We ran r2SCAN+rVV10 on AlN:Ca,O (layered hexagonal, planarity enforced, Ca = 2.08% of cations, O = 2.08% of anions) (stress-free, one quasi-random Al47CaN47O cell) (remark: not checked against measurements) and found that its unit-cell parameter a is 3.299 Å and its cell parameter c is 4.162 Å.

When ZB AlN containing 8.33% gallium and 8.33% lutetium (cation basis) (stress-free, one quasi-random Al40Ga4Lu4N48 cell) is calculated with r2SCAN+rVV10 (remark: not checked against measurements), the unit-cell parameter a is 4.436 Å.

When B-doped rutile TiO<sub>2</sub> (3 B on Ti sites and 1 on interstitial sites per 16 f.u.) (lowest arrangement found, stress-free, space group P1, the ideal rutile cell's axes a ≤ b) is calculated with DFT (LDA) (remark: not checked against measurements; the rutile cell can't hold a distortion that may lower it), the cell parameter a is 4.567 Å, the b lattice parameter is 4.632 Å, the unit-cell edge length c is 2.842 Å, the volume per formula unit is 30.05 Å3 and the largest deviation of α, β or γ from 90° is 0.2 degrees.

We ran r2SCAN+rVV10 on zinc blende ZnS with Ca on 4.17% of the cation sites (stress-free, one quasi-random Zn46Ca2S48 cell) (remark: not checked against measurements) and found that its unit-cell parameter a is 5.404 Å.

We ran r2SCAN+rVV10 on polar orthorhombic Hf<sub>0.5</sub>Zr<sub>0.5</sub>O<sub>2</sub> (space group Pca2_1) with 6.25% of the cations replaced by Al and 3.12% of the anions replaced by Cl (stress-free, one quasi-random Hf15Zr15Al2O62Cl2 cell) (remark: not checked against measurements) and found that its unit-cell parameter a is 5.308 Å, its unit-cell parameter b is 5.041 Å and its cell parameter c is 5.079 Å.

We ran DFT-PBEsol on h-BN-like ZnO with 8.33% Ca substitution on the cation sublattice, layers constrained to be planar (clamped to the wurtzite phase's (0001) plane at -2% biaxial strain, one quasi-random Zn44Ca4O48 cell) (remark: not checked against measurements) and found that its unit-cell parameter a is 3.207 Å and its cell parameter c is 5.444 Å.

We ran DFT-PBEsol on Ruddlesden-Popper Sr4Hf3O10 ((001) film at -2% biaxial strain, space group P21/c, the ideal Ruddlesden-Popper cell's axes a ≤ b) (remark: not checked against measurements; the Ruddlesden-Popper cell can't hold tilts that may lower it) and found that its cell parameter a is 3.997 Å, its b lattice parameter is 3.997 Å, its unit-cell edge length c is 29.577 Å, its volume per formula unit is 236.29 Å3, its ⟨B–X–B⟩ angle (B = octahedral cation, X = bridging anion) is 157.5 degrees and its largest deviation of α, β or γ from 90° is 0.2 degrees.

We ran DFT-PBEsol on ZB GaN containing 4.17% lithium and 4.17% phosphorus (cation basis) (stress-free, one quasi-random Ga44Li2P2N48 cell) (remark: not checked against measurements) and found that its unit-cell parameter a is 4.482 Å.